Simulation summary

PBE gives InGaSc6N8 (space group Fmm2, No. 42) an average distance between In and its 5 nearest neighbours of 2.260 angstrom.